Simulation summary

PBE+D3(BJ) run on monoclinic Sb4Se3Te3 (space group No. 6), neutral antisite Te on the Se sublattice (site 1 of 6), pure-element reservoirs, 40-atom supercell finished: defect formation energy = 0.2 eV
DFT-LDA run on MgO3Si perovskite(001) surface, 4.7 Å thick layer finished: surface energy = 1.6 J m-2
DFT (PBEsol) run on AlB2Mn2 MAB phase(100) surface, 5.7 Å thick layer finished: mean NN distance = 1.991 Å, slab thickness between the outermost nuclei = 4.474 Å, smallest interatomic separation = 1.731 Å
DFT (PBE) run on CdHg2Te3 (space group Imm2), (010) surface, 20.7 Å film finished: ionization potential (IP) = 5.0 eV
AM05 run on tetragonal ClI5Rb2Sn (space group No. 107) finished: conduction-band effective mass = 0.27 m_e
DFT (PBEsol) run on ThCr2Si2-type As2BaFe2(101) surface, 3.7 Å thick layer finished: electronic DOS in a window of about ±0.2 eV centered on the Fermi energy = 0.756 states/eV per atom, spin polarization around the Fermi energy = -50.13 %, maximum spin magnetic moment on a single atom = 2.127 μB
DFT (PBEsol) run on MoTe4W, two-dimensional structure finished: ionization potential (IP) = 4.8 eV
DFT (PBEsol) run on tetragonal BaO6SrTi2 (space group No. 107) finished: lattice constant a = 5.564 Å, length of lattice vector c = 7.964 Å
PBE+rVV10L run on trigonal Al2AsP (space group No. 156), neutral As self-interstitial, pure-element reservoirs, 36-atom supercell (remark: doubtful: it includes the strain energy of another functional's geometry) finished: defect formation energy = 3.1 eV
DFT (PBE) run on tetragonal FeNi2(110) surface (space group No. 139), 8.9 Å thick layer finished: surface energy = 2.3 J m-2
revPBE run on orthorhombic FeNbO4(100) surface (space group No. 65), 13.0 Å thick layer (remark: not the ground state; doubtful: it includes the strain energy of another functional's geometry) finished: surface energy = 0.8 J m-2
AM05 run on TaW2, (001)-oriented film, t_film ≈ 14 Å, surface ∥ parent {110}_cubic finished: electronic DOS in a window of about ±0.2 eV centered on the Fermi energy = 0.595 states/eV per atom